Compound & Case & Functional & Remark & Molecular adsorption energy, E(surface + molecule) − E(surface) − E(molecule) [eV] \\
\hline
methylated amorphous SiO2 with 2.8 Si-CH3/nm² and 1.4 OH/nm² (model of SiOCH) & RuO4 adsorbed on a full inhibitor layer of pivalic acid (bound by tBuCOOH + OH* → C5H9O2* + H2O; 0.7 per nm²), 1.45 nm² cell & HSE06-D3(BJ)//r2SCAN+rVV10 & not checked against measurements; one patch of a glass that a learned potential made; the slab may have a lower form & -0.68 \\